DFT results

HSEsol predicts that the (001) facet of MgPb6S7 [#12] (9.1 Å film) (remark: doubtful: it includes the strain energy of another functional's geometry) has an E_surf of 0.2 J m-2.
HSE06 hybrid DFT predicts that HfS2Se2Sn [#5] has a calculated widest DOS gap near the Fermi level EF of 0.722 eV and a calculated HOMO-LUMO gap of 0.722 eV.